DFT (PBEsol) run on Ta8Zr3Nb (space group C2/m) finished: mean distance from Nb to its 8 nearest neighbours = 2.914 Å, mean distance from Zr to its 8 nearest neighbours = 2.965 Å
DFT (r2SCAN) run on NbW3Mo6 (space group #38) finished: mean distance from Nb to its 8 nearest neighbours = 2.756 Å
DFT (PBEsol) run on HfNb2Rh6Zn3 (space group #71) finished: mean distance from Nb to its 8 nearest neighbours = 2.649 Å